Formula & Symmetry & Theory & Real part of the dielectric function at 633 nm & Imaginary permittivity ε″ at 633 nm \\
\hline
CaTi₂Pt₂ & No. 139 & r2SCAN & 2.5 & 15 \\
Mg₃Ru₂CuSn₃ & No. 189 & r2SCAN & 3.9 & 17 \\
La₂BiSb & No. 166 & r²SCAN+rVV10 & 9.5 & 9.2 \\
Sr4AlBi4 & P42/nmc & r²SCAN+rVV10 & 9.8 & 5.0 \\
La₂Sc₂Pt₂O & No. 139 & r2SCAN & 0.04 & 15 \\
Y₂Pd₅Ag & No. 139 & r2SCAN & 13 & 25 \\
NiCuSi & P63/mmc & r2SCAN & 0.41 & 15 \\
La₃Pd₂Sb₄ & No. 12 & r²SCAN+rVV10 & 4.8 & 17 \\
TiNi5P & P4/mmm & r2SCAN & 0.79 & 33 \\
Sc₂IrSi₃ & No. 8 & r2SCAN & -0.46 & 25 \\
La₄SbPSe₂ & No. 10 & r²SCAN+rVV10 & 7.0 & 2.8 \\
Y₂Pd₅Au & No. 55 & r2SCAN & 16 & 27 \\
CaPtZn₁₁ & No. 12 & r2SCAN & -15 & 19 \\
Li₂Rh & No. 191 & r2SCAN & -1.5 & 25 \\
La₂ScPt₃Si₄ & No. 115 & r2SCAN & 0.39 & 16 \\
Pt₂Al & No. 62 & r2SCAN & -4.0 & 23 \\